crystal & symmetry & case & theory & remark & result \\
\hline
ScInSiGeO$_{7}$ & P1, #1 & (001)-plane biaxial strain: +2.4% & r2SCAN+D3(BJ)-ATM & - & reciprocal of the direction-averaged inverse hole effective mass 2.263 m_e \\
ordered Ge$_{0.25}$Si$_{0.75}$ & P3m1, #156 & (10$\bar{1}$0)-plane biaxial strain: -2% & DFT-r2SCAN & doubtful: the gap is so narrow that the bands may be crossed or inverted & calculated band-gap energy 0.14 eV \\
Sr2GaTaO6 & I4/m & - & HSE06@PBE & - & calculated minimum direct energy gap 5.922 eV \\
SnSi$_{2}$Ge$_{3}$ & I$\bar{4}$m2, #119 & - & DFT-PBE & without LO-TO splitting & top zone-centre optical mode 377 cm⁻¹ \\